crystal; symmetry; system; functional; remark; result
Li2TaNbO6; Amm2; -; LDA; doubtful: it includes the strain energy of another functional's geometry; ΔH_f -2.80 eV atom⁻¹
Hg3AsSe4I; P63mc; nanosheet, 2 layers; revPBE+D3; -; theoretical direct gap E_g,dir 1.409 eV
Hf5Nb3N8; P2/m; neutral Nb vacancy (site 1 of 2), 32-atom cell, from the pure elements; PBE; -; formation energy E_f 0.51 eV
Zn2SSe; R3m; neutral antisite S on the Se sublattice, 28-atom cell, from the pure elements; PBEsol; -; formation energy E_f -0.36 eV
Ga2Al3P2As3; Imm2; -; r²SCAN; doubtful: it includes the strain energy of another functional's geometry; ΔH_f -0.60 eV atom⁻¹
fcc aluminum; -; neutral N interstitial, 36-atom cell, from the pure elements; MACE-MPA-0 (machine-learned potential); -; formation energy E_f -1.14 eV
In6P4SbAs; C222; neutral In vacancy (next to 4 P), 24-atom cell, from the pure elements; r²SCAN; -; formation energy E_f 4.42 eV
Mo2SSe3; P3m1; Sb at the Se position (site 1 of 3), 1 in 12; PBE+D3(BJ); -; substitution energy 1.91 eV